Task: estimate the MACE-MPA-0 (machine-learned potential) result for LaLuO3 in P21/m (remark: without LO-TO splitting).
Answer: top zone-centre optical mode 529 1/cm